## Bi2Se2Te, sheet, -1.5% biaxial strain in its plane
PBE+D3(BJ) results
computed lowest direct band-gap energy E_dir: 1.319 eV

## TiVSi4 [P2_1/m]
WC results
D(E) averaged from about 0.4 eV below to about 0.4 eV above EF: 0.507 states/eV per atom

## InGa3Al2N6 [P-4m2], +3% biaxial strain in the (001) plane, other dimensions held
HSE06@PBE results
computed lowest direct band-gap energy E_dir: 2.172 eV

## CsRbSnF6 [P3m1]
PBEsol results
lattice parameter along the a axis: 6.180 Å
lattice constant c: 4.909 Å
theoretical density: 4.613 g/cm³
nearest-neighbor distance averaged over all atoms: 2.220 Å